Computed values

At the DFT-r2SCAN level, a Ga atom (bonded to 4 O and 1 H; to 4 O without the defect; 1.62 Å from the defect) at an O vacancy holding one H (charge +1; as H on metal; the missing O was bonded to 2 Ga and 1 Zn; nearest metals Ga at 1.6 Å, Zn at 1.9 Å, Ga at 2.1 Å, Zn at 3.4 Å and Zn at 3.7 Å) in amorphous Ga-Zn oxide (Ga:Zn = 2:1) (remark: not checked against measurements; a learned potential made the glass; without the cell's charged background, about 0.2 eV higher per unit of positive charge; with the core hole its sign may differ) shows an initial-state Ga 1s core-level binding energy shift relative to the Ga average in the defect-free film of -0.18 eV and an initial-state Ga 1s core-level binding energy shift relative to the same atom in the defect-free structure of 0.11 eV.
According to rev-vdW-DF2, the reaction H2* → 2 H* on Si-terminated MnP-type RhSi(011) (axes b < a < c) precovered with 15.2 H per nm² (1.58 nm² of surface per periodic cell) (remark: this method missed its lab check on clean surfaces' barriers) has an activation energy from the adsorbed reactant of 0.32 eV, an activation barrier for the back reaction starting from separately adsorbed products of 0.12 eV and a ΔETS relative to the clean surface (gas-phase reference for both) of 0.10 eV.